formula & symmetry & functional & result \\
\hline
triclinic Ag$_8$Hg$_4$NiGe$_3$O$_{16}$ & P1, #1 & HSE06 hybrid DFT & calculated E$_g$ 0.85 eV \\
orthorhombic Bi$_3$InO$_7$ & C222$_1$, #20 & HSE06 hybrid DFT & enthalpy of formation -1.01 eV/atom \\